Simulation summary

Pt1 Si1 [Pmmn] by PBEsol -> relative energy vs. the P213 polymorph -152.5 meV/atom
CoSi [P63/mmc] by SevenNet-l3i5 (machine-learned potential) -> relative energy vs. the P213 polymorph 690.0 meV/atom
stishovite (SiO2) by PBEsol (remark: doubtful: it includes the strain energy of another functional's geometry) -> relative energy vs. the P213 polymorph 38.24 meV/atom
RuGe [P63/mmc], started as NiAs type by PET-OMat-S (machine-learned potential) -> relative energy vs. the P213 polymorph 142.2 meV/atom
OsSi [P63/mmc], started as NiAs type by PBEsol -> relative energy vs. the P213 polymorph 345.3 meV/atom
NiSi [Pmmn] by LDA (remark: doubtful: it includes the strain energy of another functional's geometry) -> relative energy vs. the P213 polymorph -48.10 meV/atom
Fe1 Si1 [P6/mmm] by PBEsol (remark: doubtful: it includes the strain energy of another functional's geometry) -> relative energy vs. the P213 polymorph 242.0 meV/atom
Mn1 Si1 [Pm-3m] by r2SCAN (remark: doubtful: it includes the strain energy of another functional's geometry) -> relative energy vs. the P213 polymorph 201.4 meV/atom
CsCl-type RuSi [Pm-3m] by PBEsol (remark: doubtful: it includes the strain energy of another functional's geometry) -> relative energy vs. the P213 polymorph -9.26 meV/atom
Mg1 Pt1 [Pm-3m] by r²SCAN+rVV10 (remark: doubtful: it includes the strain energy of another functional's geometry) -> relative energy vs. the P213 polymorph -137.8 meV/atom
PtAl [R-3m] by PET-OMat-S (machine-learned potential) -> relative energy vs. the P213 polymorph 282.1 meV/atom